Calculated properties

formula; symmetry; system; method; DOS within ~0.4 eV of EF [states/eV per atom]
Hf1 Sn1 Te4; P-3m1, #164; at 8 GPa; rev-vdW-DF2; 0.429
Bi2 Hg1 Sn1; P42/mmc, #131; -; DFT-LDA; 0.537
Al1 Ta2 W8; C2/m, #12; -; SOGGA11; 0.595
Ca1 Zn1; Cmcm, #63; -; vdW-DF3-opt2; 0.793